r2SCAN meta-GGA predicts that Cd2Si3Se7S (No. 8) has a mean atomic volume of 29.1 A^3/atom.
strained cells' stresses (r²SCAN+rVV10) predicts that Ga2Te5 (I4/m) (temperature: 600, carriers: holes, doping: 19) has a longitudinal elastic modulus (AMSET input) of 52 GPa.
Boltzmann equation in PET-MAD, on a structure that the potential relaxed and DFT didn't predicts that Y2O2Te (No. 139) (temperature: 300) has an off-diagonal share of the lattice thermal conductivity at 300 K in an MLIP-based BTE calculation of 1.17 %, a 4ph share of the total scattering rate of heat-carrying phonons at 300 K (phonon BTE with an ML potential) of 10.0 %, a phonon mean-free-path at a normalised accumulated thermal conductivity of 0.5 at 300 K (Peierls–Boltzmann equation, ML interatomic potential) of 20.6 nm, a 300 K lattice thermal conductivity (LTC) along a from the Peierls–Boltzmann equation using a machine-learned potential of 13.84 W/mK, a lattice thermal conductivity κb at 300 K from BTE calculations with an ML potential of 13.84 W/mK and a κL,c(300 K) from MLIP + phonon BTE of 5.06 W/mK.
r2SCAN meta-GGA predicts that the (114) face of W3Ta2Si10 (No. 12) has a work function φ of 4.12 eV.